According to EAM (force field), AgCo2Cu [Pmm2] has an energy of mixing ΔE_mix (reference states: CoAg and CoCu, both in space group P-6m2) of 29.15 meV/atom.